According to a learned potential (on structures that it relaxed and DFT didn't), ilmenite-type ZnSnO3 [R-3] (ion: H, by: interstitial, directions: 1) has a MLFF-predicted migration energy E$_m$ of H_i along the easiest route of 0.67 eV.
According to a learned potential (on structures that it relaxed and DFT didn't), Sc$_5$As$_4$Te [Immm] (ion: H, by: interstitial, directions: 1) has a MLFF-predicted migration energy E$_m$ of H_i along the easiest route of 0.33 eV.
According to a learned potential (on structures that it relaxed and DFT didn't), V$_8$C$_7$ [P4$_3$32] (ion: H, by: interstitial, directions: 1) has a MLFF-predicted migration energy E$_m$ of H_i along the easiest route of 2.40 eV.
At the a learned potential (on structures that it relaxed and DFT didn't) level, Hf$_7$SiO$_{16}$ [P1] (ion: H, by: interstitial, directions: 1) shows a MLFF-predicted migration energy E$_m$ of H_i along the easiest route of 1.12 eV.
According to a learned potential (on structures that it relaxed and DFT didn't), inverse spinel Zn2SnO4 [Imma] (ion: H, by: interstitial, directions: 1) has a MLFF-predicted migration energy E$_m$ of H_i along the easiest route of 0.26 eV.
According to a learned potential (on structures that it relaxed and DFT didn't), Pd$_6$B [C2/c] (ion: H, by: interstitial, directions: 1) has a MLFF-predicted migration energy E$_m$ of H_i along the easiest route of 0.15 eV.
According to a learned potential (on structures that it relaxed and DFT didn't), cubic AlLaO$_3$ (ion: H, by: interstitial, directions: 1) has a MLFF-predicted migration energy E$_m$ of H_i along the easiest route of 0.303 eV.